{"formula": "amorphous-phase InGaZnO4", "case": "19 non-hydroxyl O atoms (those within 4 Å of the defect) at an O vacancy holding two H (charge 0; as one H on metal and a hydroxyl; the missing O was bonded to 3 In; nearest metals In at 2.0 Å, In at 2.1 Å, In at 2.3 Å, Zn at 3.0 Å and Zn at 3.2 Å)", "xc": "r2SCAN", "remark": "not checked against measurements; a learned potential made the glass; it may ionize in a larger cell; includes a lasting rearrangement of the glass", "mean initial-state O 1s binding-energy shift (relative to the same atoms without the defect) [eV]": 0.10}